DFT results

Task: estimate the PBEsol result for Hf3TiC4 (Pm-3m).
Answer: minimum optical phonon frequency ω_min at the Γ point (imaginary modes negative) 154.9 1/cm, EPC constant λ 0.208 and electronic mean free path at T = 300 K 17.92 nm

Q: What does PET-OMAD-S (machine-learned potential) give for HfAgInSn (Pmmm, orthorhombic)?
A: The minimum optical phonon frequency ω_min at the Γ point (imaginary modes negative) is 79.36 1/cm.

Q: What does r2SCAN give for platinum diantimonide (Fm-3m, cubic)?
A: The minimum optical phonon frequency ω_min at the Γ point (imaginary modes negative) is 105.1 1/cm.

Task: estimate the PBEsol result for marcasite-type nickel diselenide.
Answer: minimum optical phonon frequency ω_min at the Γ point (imaginary modes negative) 77.28 1/cm

Q: What does MACE-MPA-0 (machine-learned potential) give for diplatinum silicide (I4/mmm, tetragonal) (+2% axial strain along [001] at fixed cross-section)?
A: The minimum optical phonon frequency ω_min at the Γ point (imaginary modes negative) is 133.9 1/cm.

Task: estimate the PET-MAD-S 1.6 (machine-learned potential) result for BGa4P4Sb (R3m, rhombohedral).
Answer: minimum optical phonon frequency ω_min at the Γ point (imaginary modes negative) 47.17 1/cm

Q: What does PBEsol give for ScZrRuPt (F-43m, cubic) ((001) in-plane biaxial strain of +2%)?
A: The minimum optical phonon frequency ω_min at the Γ point (imaginary modes negative) is 111.3 1/cm.

Q: What does rVV10 give for I8BrCl3 (P1, triclinic) ((100) in-plane biaxial strain of -0.75%)?
A: The minimum optical phonon frequency ω_min at the Γ point (imaginary modes negative) is 16.91 1/cm.

Task: estimate the PET-OMAD-S (machine-learned potential) result for Cu2SiSe3 (Cmc21).
Answer: minimum optical phonon frequency ω_min at the Γ point (imaginary modes negative) 45.20 1/cm

Q: What does PBEsol give for SrCu2O2 (I41/amd, tetragonal) (ε_[001] = +1%, uniaxial)?
A: The minimum optical phonon frequency ω_min at the Γ point (imaginary modes negative) is 51.38 1/cm, the mean high-frequency relative permittivity is 6.261, the n_avg (long-wavelength limit, mean over directions) is 2.502 and the Δn (ne − no) is -0.102.

Q: What does HSE06 give for SrZnSeO5 (C2/c)?
A: The minimum optical phonon frequency ω_min at the Γ point (imaginary modes negative) is 35.22 1/cm.

Q: What does r2SCAN+D3(BJ) give for In3Te4 (R-3m, rhombohedral) ((0001) in-plane biaxial strain of +1%)?
A: The minimum optical phonon frequency ω_min at the Γ point (imaginary modes negative) is 16.06 1/cm.

Q: What does PBEsol give for MgPb2SnS4 (P2/m, monoclinic) (ε_[100] = +1.2%, uniaxial)?
A: The minimum optical phonon frequency ω_min at the Γ point (imaginary modes negative) is 43.24 1/cm.

Task: estimate the LDA result for Cd3ZnTe4 (I-42m).
Answer: minimum optical phonon frequency ω_min at the Γ point (imaginary modes negative) 37.61 1/cm

Q: What does PBEsol give for HfZr3P2 (I4mm, tetragonal)?
A: The minimum optical phonon frequency ω_min at the Γ point (imaginary modes negative) is 99.76 1/cm.

Q: What does PET-OMat-S (machine-learned potential) give for MgCuPd2 (P4/mmm) (on the lattice of MgPtPd2)?
A: The minimum optical phonon frequency ω_min at the Γ point (imaginary modes negative) is 108.1 1/cm.

Q: What does r2SCAN+D3(BJ) give for SnSTe (R-3m, rhombohedral)?
A: The minimum optical phonon frequency ω_min at the Γ point (imaginary modes negative) is 23.69 1/cm.

Task: estimate the PET-OMat-S (machine-learned potential) result for BeZnSn2Sb3P (P1, triclinic).
Answer: minimum optical phonon frequency ω_min at the Γ point (imaginary modes negative) 60.24 1/cm

Task: estimate the PBEsol result for magnesium indium sulfide (I-42m, tetragonal) (keeping the MgIn2Se4 lattice).
Answer: minimum optical phonon frequency ω_min at the Γ point (imaginary modes negative) 75.16 1/cm, mean high-frequency relative permittivity 5.287 and n_avg (long-wavelength limit, mean over directions) 2.299

Q: What does r2SCAN give for Mo2Si (I4/mcm, tetragonal) (keeping the Ta2Si lattice)?
A: The minimum optical phonon frequency ω_min at the Γ point (imaginary modes negative) is 104.0 1/cm.

Task: estimate the PBEsol result for Na2ClBr (P4/mmm, tetragonal).
Answer: minimum optical phonon frequency ω_min at the Γ point (imaginary modes negative) 63.68 1/cm, mean high-frequency relative permittivity 2.748, n_avg (long-wavelength limit, mean over directions) 1.658 and Δn (ne − no) -0.004

Q: What does N12 give for Rb3OI (Pm-3m, cubic)?
A: The minimum optical phonon frequency ω_min at the Γ point (imaginary modes negative) is 32.80 1/cm and the Δn (ne − no) is 0.000.

Q: What does LDA give for Nb2RuMo (Pmmm, orthorhombic)?
A: The minimum optical phonon frequency ω_min at the Γ point (imaginary modes negative) is 107.7 1/cm.

Q: What does rVV10 give for GeGa4STe6 (P-3m1, trigonal)?
A: The minimum optical phonon frequency ω_min at the Γ point (imaginary modes negative) is -167.0 1/cm.